{"formula": "Fe5Co2Pt2Ni", "sg": "P4/mmm", "case": "+2% uniaxial strain along [110], other dimensions held", "xc": "SevenNet-l3i5 (machine-learned potential)", "remark": "doubtful: it relaxed to a cell whose proportions differ from the given one's by over 8%", "energy relative to the unstrained cell [meV/atom]": 1.552, "uniaxial stress, positive in tension [GPa]": 2.141}